When SnZr6Zn [P-6m2] is calculated with PBEsol (remark: doubtful), the electrical resistivity at 300 K is 77.0 μΩ-cm. We ran PBEsol on AgLiMg2 [Fm-3m] and found that its electrical resistivity at 300 K is 4.8 μΩ-cm. We ran PBEsol on Co2ZrSi2 [I4/mmm] and found that its electrical resistivity at 300 K is 11.9 μΩ-cm. In the lab, Zn5Mg (phase not stated) shows a resistivity of 23.697 μΩ cm (polycrystal, 313 K, electrical conductivity, deformed sample). We ran r2SCAN on Zn5Mg [P-6m2] and found that its electrical resistivity at 300 K is 8.5 μΩ-cm. When LaAgGa2Al [I-4m2] is calculated with r2SCAN, the electrical resistivity at 300 K is 18.8 μΩ-cm. When Rh2CaBaGe2 [P4mm] is calculated with PBEsol, the electrical resistivity at 300 K is 57.5 μΩ-cm. When MoSi2-type ZnTi2 [I4/mmm] is calculated with r2SCAN, the electrical resistivity at 300 K is 49.0 μΩ-cm. We ran PBEsol on ZrNbMo [P3m1] and found that its electrical resistivity at 300 K is 24.8 μΩ-cm. We ran PBEsol on Ir7Ta [Fm-3m] and found that its electrical resistivity at 300 K is 9.7 μΩ-cm. When A15 AuTi3 is calculated with PBEsol, the electrical resistivity at 300 K is 34.7 μΩ-cm. We ran r2SCAN on Mg2Sc2Au2AgZn [P-4m2] and found that its electrical resistivity at 300 K is 19.7 μΩ-cm. When MoRu3Al2 [Cmmm] is calculated with r2SCAN, the electrical resistivity at 300 K is 18.9 μΩ-cm. When WVC [P31m] is calculated with r2SCAN, the electrical resistivity at 300 K is 38.1 μΩ-cm. Experimentally, unstrained Mo (Im-3m) has a resistivity of 5.03 μΩ cm (near 273 K (temperature printed as 237 K)). We ran PBEsol on Mo (molybdenum) [Im-3m] (-1.5% uniaxial deformation along [001]) and found that its electrical resistivity at 300 K is 5.2 μΩ-cm. We ran PBEsol on Mg2Sc2Cu3Zn [P-4m2] and found that its electrical resistivity at 300 K is 18.4 μΩ-cm. We ran r2SCAN on AlLa [I4/mmm] and found that its electrical resistivity at 300 K is 83.9 μΩ-cm. When SnAgY2 [Fm-3m] is calculated with r2SCAN, the electrical resistivity at 300 K is 77.2 μΩ-cm. When Cu3Ge (copper germanide) [Pm-3m] is calculated with PBEsol, the electrical resistivity at 300 K is 5.8 μΩ-cm. When InTi3B [Pm-3m] is calculated with PBEsol, the electrical resistivity at 300 K is 59.0 μΩ-cm. We ran PBEsol on VTi2Ge2Si4 [C222] and found that its electrical resistivity at 300 K is 15.0 μΩ-cm. When Hf2TaNbC4 [P2/m] is calculated with PBEsol, the electrical resistivity at 300 K is 16.8 μΩ-cm. We ran r2SCAN on ZnBaSi3 [I-4m2] and found that its electrical resistivity at 300 K is 47.4 μΩ-cm. We ran r2SCAN on NiWTi2 [Fm-3m] and found that its electrical resistivity at 300 K is 14.1 μΩ-cm. When Nb5Zr [Cmmm] is calculated with PBEsol (remark: doubtful), the electrical resistivity at 300 K is 44.3 μΩ-cm.